Simulation summary

formula	symmetry	system	functional	remark	substitution energy [eV]
Cd3Hg3STe5	Cm	Bi atom occupying a Hg lattice site (site 1 of 3), 1 out of 9	PBEsol	doubtful	0.74
HfS6Zr2	P-3m1	Ti atom occupying a Hf lattice site, 1 out of 4	LDA	doubtful: it includes the strain energy of another functional's geometry	0.97
Ge2Si3	Imm2	Sb atom occupying a Ge lattice site (site 2 of 4), 1 out of 12	LDA	doubtful: it includes the strain energy of another functional's geometry	0.93
calcium chloride (CaCl2)	R-3m	S atom occupying a Cl lattice site, 1 out of 32	PBE+D3(BJ)	-	3.46
Cu2Ni	Fm-3m	Mn atom occupying a Ni lattice site, 1 out of 8	PET-OMat-S (machine-learned potential)	-	0.26
alpha-calcium pentafluoroaluminate	-	Pb atom occupying an Al lattice site, 1 out of 4	PBE	-	7.09
CaNiP2Zn	I-4m2	Fe atom occupying a Ni lattice site, 1 out of 5	PBE	doubtful: it includes the strain energy of another functional's geometry	0.34
GeN4Si2	Imma	Bi atom occupying a Ge lattice site, 1 out of 4	optB88-vdW	doubtful: it includes the strain energy of another functional's geometry	6.13
magnesium titanate (MgTiO3)	C2/m	N atom occupying an O lattice site (3-fold site), 1 out of 18	PBEsol	-	5.50
CCa2Si3	R32	Cl atom occupying a C lattice site, 1 out of 4	PET-OMat-S (machine-learned potential)	-	-1.88
C2SiW	P6_3mc	B atom occupying a C lattice site (4-fold site), 1 out of 16	PBE	-	0.47
tetragonal cesium superoxide	-	Rb atom occupying a Cs lattice site, 1 out of 8	PET-OMat-S (machine-learned potential)	-	0.13
gallium phosphide (GaP)	-	Te atom occupying a P lattice site, 1 out of 16	PBE	doubtful: it includes the strain energy of another functional's geometry	1.54
chalcopyrite MgSnAs2	I-42d	In substituting for Sn, 1 in 8	PBE	-	0.49
Si4C3Ge	I-42m	B substituting for C (site 1 of 2), 1 in 12	rSCAN	doubtful: it includes the strain energy of another functional's geometry	0.70
NbSSe3W	Pmm2	Ta atom occupying a Nb lattice site (next to 4 S and 2 Se), 1 out of 4	r²SCAN+rVV10+SOC	doubtful: it includes the strain energy of another functional's geometry	0.10